hexagonal Zr₂CuAs₂ in P6₃/mmc, No. 194 by HSE06 hybrid DFT (remark: doubtful: the average over energy may be far from the value at the Fermi level itself, and can even change the other way) => density of states within about 0.4 eV of the Fermi energy 0.381 states/eV per atom
In₂SeS, two-dimensional (2D) nanosheet, two layers, parallel, S over a hollow by HSE06@PBE => theoretical band gap 1.88 eV
cubic CrCo₂In in Fm3̄m, No. 225 by r2SCAN meta-GGA => average volume per atom 13.2 Å³ per atom
tetragonal Cs₂LaReN₄ in I4̄, No. 82 by DFT (PBEsol) => average volume per atom 22.5 Å³ per atom
monoclinic Cu2GeS3 in Cc by DFT (PBEsol) => average volume per atom 17.9 Å³ per atom
tetragonal Ir₂Ni₄Al₂C in P4/mmm, No. 123 by DFT (PBEsol) => theoretical band gap 0.00 eV
tetragonal Hf₂AuAl in I4/mmm, No. 139 by SOGGA => enthalpy of formation -0.44 eV atom⁻¹
Ti6SnPb in F4132, 2 + 2 superlattice by r2SCAN+rVV10 => average volume per atom 18.0 Å³ per atom
monoclinic Zr₂HfTiSi₄ in Pm, No. 6, 1 + 1 superlattice by PET-MAD-S 1.6 (machine-learned potential) => average volume per atom 16.8 Å³ per atom
hexagonal MoIr₃ in P6₃/mmc, No. 194 by WC => density of states within about 0.4 eV of the Fermi energy 0.651 states/eV per atom
trigonal CdHgTe₂ in P3m1, No. 156, 2 + 2 superlattice by r2SCAN meta-GGA => bulk modulus B0 40 GPa
rock-salt InSe in Fm-3m by HSE06 hybrid DFT => enthalpy of formation -0.47 eV atom⁻¹; vs measured: InSe (phase not stated): formation enthalpy -28.2 kcal/mol (298 K, combustion calorimetry)
monoclinic YLuTa₂S₈ in P2/m, No. 10, 1 + 1 superlattice by r2SCAN+D3(BJ) => orientationally averaged effective hole mass (harmonic average) 0.650 mₑ
tetragonal YCrO₄ in I4₁/amd, No. 141 by DFT (PBEsol) => magnetization M 0.17 μB/atom
tetragonal TaNi₃Ga₂ in P4/mmm, No. 123 by PET-OMat-S (machine-learned potential) => bulk modulus B0 170 GPa
Zn2SeS in P-4m2, 4 + 4 superlattice by r2SCAN+D3(BJ) => average volume per atom 20.8 Å³ per atom